Computed values

We ran transition-state theory on rev-vdW-DF2//r²SCAN+rVV10 on the reaction [C4H6O]H* + RuO4 → [C4H6O]ORuO2(OH)* at a full inhibitor layer of butanal (bound by butanal → C4H7O* + ½ H2; 3.8 per nm²) on clean Ru(0001) (1.57 nm² slab cell, gas phase at 10 Pa) (remark: not checked against measurements; its electronic state is in doubt; with estimated vibrations) and found that its log10 of the reaction probability per impingement at T = 250 °C is -1.7.
We ran RPBE//r²SCAN+rVV10 on the reaction C2H5* + H2 → C2H6 + H* at a full inhibitor layer of iodoethane (bound by EtI → C2H5* + I*; 1.7 per nm²) on bare TiN(100) (1.78 nm² cell) (remark: r2SCAN+rVV10 missed its lab check on layers' densities and losses) and found that its barrier height measured from the adsorbed state is 0.71 eV, its apparent activation energy relative to the separated reactants is 0.79 eV, its reaction energy to the adsorbed products, relative to the separated reactants is -0.26 eV, its energy of the separated products relative to the separated reactants is -0.59 eV and its desorption energy E_des of the gas-phase product is -0.33 eV.
We ran transition-state theory on HSE06-D3(BJ)//r²SCAN+rVV10 on the reaction O-H* + Ru(EtCp)2 → O-Ru(EtCp)* + EtCpH (Ru(EtCp)2 = bis(ethylcyclopentadienyl)ruthenium) at a full inhibitor layer of (dimethylamino)trimethylsilane (bound by SiMe3(NMe2) + H* → SiC3H9* + C2H7N; 3.1 per nm²), less one molecule per cell, on OH-covered m-HfO2(-111) (terminal hydroxyls: 2.3 nm⁻², bridging hydroxyls: 2.3 nm⁻²) (1.31 nm² slab cell, gas phase at 10 Pa) (remark: not checked against measurements; the reference layer relaxed to a lower form; with estimated vibrations) and found that its base-10 logarithm of the per-site net rate in s⁻¹ at 150 °C, assuming no competing reactions is -23.5, its base-10 logarithm of the per-site net rate in s⁻¹ at 250 °C, assuming no competing reactions is -19.3 and its base-10 logarithm of the per-site net rate in s⁻¹ at 350 °C, assuming no competing reactions is -16.4.
We ran transition-state theory on optB88-vdW//r²SCAN+rVV10 on the reaction Hf(MeCp)2Me2 → C14H19Hf* + H* (by C-H scission; Hf(MeCp)2Me2 = dimethylbis(methylcyclopentadienyl)hafnium) at a full inhibitor layer of butanethiol (bound by BuSH → C4H9S* + ½ H2; 6.1 per nm²), less one molecule per cell, on bare Cu(111) (1.48 nm² cell, gas at 10 Pa) (remark: not checked against measurements; a product has no bond to the surface, and might desorb; an unconfirmed saddle; with estimated vibrations) and found that its log10 of the reverse rate constant in s⁻¹ at 250 °C is 0.5.
We ran transition-state theory on HSE06-D3(BJ)//r²SCAN+rVV10 on the reaction O-H* + Ru(tmm)(CO)3 → O-Ru(CO)3(tmm·H)* (Ru(tmm)(CO)3 = tricarbonyl(trimethylenemethane)ruthenium) at a full inhibitor layer of (dimethylamino)dimethyl(3,3,3-trifluoropropyl)silane (bound by SiMe2(C2H4CF3)(NMe2) + H* → SiC5H10F3* + C2H7N; 2.1 per nm²) on amorphous SiO2 with 4.1 OH per nm² (1.45 nm² cell, gas at 10 Pa) (remark: not checked against measurements; from a constrained structure, not a true saddle; one patch of a glass that a learned potential made; the slab has a lower form; with estimated vibrations) and found that its Arrhenius parameter Ea for the rate constant from the adsorbed state at 250 °C is 1.51 eV, its decadic logarithm of the rate coefficient in s⁻¹ for reaction out of the adsorbed state at 250 °C is -2.6, its log10 of the reverse rate constant in s⁻¹ at 250 °C is 5.8 and its log10 of the forward rate per site in s⁻¹ at 250 °C, ignoring the reverse reaction is -11.6.
We ran optB88-vdW//r²SCAN+rVV10 on the reaction Hf(NMe2)4 → C8H23HfN4* + H* (by C-H scission; Hf(NMe2)4 = tetrakis(dimethylamido)hafnium) at a full inhibitor layer of 1-hexene (bound by BuCHCH2 → C6H11* + ½ H2; 3.4 per nm²), less one molecule per cell, on clean W(110) (1.48 nm² supercell) (remark: not checked against measurements) and found that its apparent activation energy relative to the separated reactants is -0.08 eV, its barrier height measured from the adsorbed state is 1.08 eV, its change in transition-state energy due to the inhibitor (inhibited − uninhibited, most favorable site on each) is 2.85 eV and its reaction energy to the adsorbed products, relative to the separated reactants is -0.75 eV.